[PBE+D3(BJ)] SnHfS3Se in Cm, freestanding sheet, 1L nanosheet (remark: doubtful): valence band maximum below the vacuum level = 6.37 eV
[r2SCAN+D4+SOC] Cu6Sr2P5 (101) in I4/mmm, thickness t = 12.2 Å (remark: doubtful: it includes the strain energy of another functional's geometry): surface energy γ = 1.12 J/m²
[DFT (PBE)] Ti2N2S in Cmc2_1 (remark: doubtful): m_h* (harmonic average over directions) = 1.421 m0
[DFT (PBEsol)] AlNi2As (010) in Pmc2_1, thickness t = 5.6 Å: work function = 4.58 eV
[DFT (PBEsol)] AlAg3 (100) in I4/mmm, thickness t = 6.0 Å (remark: doubtful: the k-mesh, or the interpolation on it, may be too coarse): work function = 4.34 eV
[DFT (PBEsol)] AuAg in R-3m, (10-11) surface, 5.0 Å film: average DOS within approximately ±0.2 eV of the Fermi level = 0.280 states/eV per atom
[HSE06 hybrid DFT] YSc2Al3N6 in P2/m (remark: doubtful: it includes the strain energy of another functional's geometry): ΔH_mix relative to YSc5N6 (P2/m) and YAl5N6 (P2/m) = 160 meV atom⁻¹
[DFT (PBE)] CrS2 in I-42d: average DOS within approximately ±0.2 eV of the Fermi level = 0.427 states/eV per atom, spin polarization near E_F = 97.82 %, maximum atom-resolved spin moment = 2.026 μ_B